Calculated properties

r²SCAN run on amorphous InGaZnO4 (cooled at 270 K/ps), O atom (bonded to 3 Ga at 1.85 to 2.02 Å), defect-free, quenched sample 4 (remark: such values missed their lab check; a learned potential made the glass) finished: ¹⁷O quadrupolar coupling constant C_Q = 4.51 MHz, asymmetry ηQ of the quadrupole coupling tensor = 0.34